Calculated properties

Formula	Space group	System	Method	Remark	Result
wurtzite GaN	P6_3mc, no. 186	complex of a gallium-site vacancy and a cadmium-on-gallium substitution, spin state with total moment 2 μB for defect charge +2 and 1 μB for defect charge +1	DD-r2SCAN	the same atoms are lower as another defect	transition level ε(+2/+1) measured from the VBM 0.81 eV; transition level ε(+2/+1) measured down from the CBM 2.88 eV
m-HfO2	-	complex of interstitial nitrogen and a titanium-on-hafnium substitution, total magnetic moment 0 μB for q = +3 and 1 μB for q = +2, metastable configuration at q = +2	HSE06 hybrid DFT	it has rearranged away from the named sites	transition level ε(+3/+2) measured from the VBM 3.20 eV; transition level ε(+3/+2) measured down from the CBM 2.52 eV